PET-MAD-S 1.6+D3(BJ) (machine-learned potential) run on RbLaF4 (R-3m) finished: K_0 = 49 GPa